DFT results

* a-SiO₂ slab with 4.1 surface OH per nm², reaction [C4H9O3P]H* + Hf(NMe2)4 → [C4H9O3P]Hf(NMe2)3* + HNMe2 (Hf(NMe2)4 = tetrakis(dimethylamido)hafnium) at a full inhibitor layer of butylphosphonic acid (bound by BuPO3H2 + OH* → PC4H10O3* + H2O; 3.4 per nm²), in-plane cell area 1.45 nm²: ωB97M-V//r²SCAN+rVV10 (remark: not checked against measurements; one patch of a glass that a learned potential made; the slab has a lower form; the top may be a constrained point on the way into the layer) transition-state energy referenced to the reactants at infinite separation -0.77 eV
* a-Si₃N₄ with 4.3 NH₂/nm² and 4.3 NH/nm², reaction Ru(chd)(CO)3 → RuC9H8O3(NH2)* (in which the surface's Si-N bond parts, with what it took from the surface in brackets; Ru(chd)(CO)3 = tricarbonyl(1,3-cyclohexadiene)ruthenium) at a full inhibitor layer of butanal (bound by butanal → C4H8O*; 0.9 per nm²), in-plane cell area 1.16 nm²: r²SCAN+rVV10 (remark: not checked against measurements; its edge-sharing tetrahedra may be unusually reactive; one patch of a glass that a learned potential made; the slab has a lower form) transition-state energy referenced to the reactants at infinite separation 0.49 eV, activation energy from the adsorbed state 1.30 eV, shift of the transition-state energy by the inhibitor, inhibited less uninhibited surface, each at its best site -0.44 eV, reaction energy to the adsorbed products, relative to the separated reactants 0.08 eV